Computed values

Formula  Symmetry  Method  Ratio of absorption cross-section to particle volume for a small sphere suspended in water at wavelengths of 400 to 700 nm [μm²/μm³]  Ratio of absorption cross-section to particle volume for a small sphere suspended in water at wavelengths of 700 to 1350 nm [μm²/μm³]
orthorhombic GaZnCa2  Amm2  DFT-r2SCAN  33  4.7